When the (1 0 0) surface plane of Al2CuAsSe2 (I-4m2) (5.9-Å-thick slab) is calculated with PBEsol+D3(BJ), the work function φ is 4.68 eV.
We ran r²SCAN on the (10-10) surface plane of VHf2C3 (P-3m1) (10.9-Å-thick slab) and found that its work function φ is 3.30 eV.
When the (1 0 0) surface plane of NiPt2Fe3 (C2/m) (12.8-Å-thick slab) is calculated with HSE, the work function φ is 4.81 eV.
When the (1 0 0) surface plane of Fe5Mn2 (P-1) (8.7-Å-thick slab) is calculated with GGA-PBEsol, the work function φ is 4.34 eV.
When the (100) surface of ScPd7Ga2 (I4/mmm) (8.0 Å film) is calculated with GGA-PBEsol, the work function φ is 4.55 eV.
We ran GGA-PBEsol on the (0 0 1) surface plane of AlW5Ta6 (Immm) (13.6-Å-thick slab) and found that its work function φ is 5.02 eV.
We ran r²SCAN on the (1 1 0) surface plane of InNiRhMg (F-43m) (6.6-Å-thick slab) and found that its work function φ is 4.30 eV.
When the (100) surface of CaRh2Al2 (P4/nmm) (8.5 Å film) is calculated with TASK, the work function φ is 3.59 eV.
We ran GGA-PBEsol on the (1 0 1) surface plane of In2Ir3V (P4/mmm) (5.6-Å-thick slab) and found that its work function φ is 4.41 eV.
When a (110)-oriented film of Sn3AsTe2 (thickness ≈ 12 Å, indices referred to the ordered cell) is calculated with HSE12s (remark: doubtful: this k-mesh is coarse for a metal), the work function φ is 4.47 eV.
We ran HSE03 on the (1 0 0) surface plane of AlCuCo (P2_1/m) (11.5-Å-thick slab) and found that its work function φ is 4.44 eV.
When the (11-20) surface plane of NbHfVC3 (P3m1) (7.8-Å-thick slab) is calculated with r²SCAN, the work function φ is 3.62 eV.